ordered Cd$_{0.375}$Hg$_{0.125}$Mg$_{0.5}$S$_{0.25}$Se$_{0.75}$ (Cm) / r2SCAN / volume per atom 27 A^3/atom